Task: estimate the r²SCAN-D4//ωB97X-D3(BJ) result for H⁻ formation from gaseous GaH2(PH3) by electron-induced ion-pair dissociation, leaving GaH(PH3)⁺ (remark: not checked against measurements).
Answer: thermochemical threshold at 0 K 8.63 eV

Q: What does HSE06 hybrid DFT give for a substitutional Zr dopant (Zr_Si) in diamond cubic Si (μ_i = μ_i(pure element) for every species) (remark: not converged with the cell's size; a hybrid suits this metal reservoir poorly; not checked against measurements)?
A: The energy of formation for net charge +1 with the electron chemical potential at the VBM is 1.98 eV.

Task: estimate the HSE06 on r²SCAN geometries result for an O atom (bonded to 1 In and 4 Zn; 3.12 Å from the defect) at an O vacancy holding one H (charge -1; as H on metal; the missing O was bonded to 1 In, 1 Ga and 2 Zn; nearest metals Zn at 1.6 Å, In at 1.6 Å, Zn at 2.1 Å, Zn at 2.4 Å and Ga at 2.9 Å) in amorphous In-Ga-Zn-O (In:Ga:Zn = 1:1:4) (remark: such values missed their lab check; a learned potential made the glass; it may ionize in a larger cell; metals trap two of the electrons, and in HSE06 such forms are almost never as stable as charge +1).
Answer: ¹⁷O quadrupolar coupling constant C_Q -2.52 MHz

Task: estimate the LDA + Kubo-Greenwood on PBEsol geometries result for N atoms dispersed at random in the lattice interstices of CoSi (P213) (6.2 defects per 100 lattice sites, static lattice, directionally averaged) (remark: not checked against measurements; unreliable and perhaps mostly an artifact, as the method gives even the perfect crystal a sizable resistivity; the host has few or slow carriers, so it may be off severalfold; run without spin, though such a defect may be magnetic).
Answer: ρ_res 397 μΩ·cm and residual resistivity per unit defect concentration 64 μΩ cm per % of sites